Calculated properties

formula; space group; functional; result
LiMgAgSi; F-43m; r2SCAN+rVV10; "shear modulus 30 GPa; Young's modulus of elasticity 78 GPa"
ordered W0.25Mo0.75Re; Pmm2; linear response in r2SCAN; electron-phonon coupling parameter λel-ph 1.46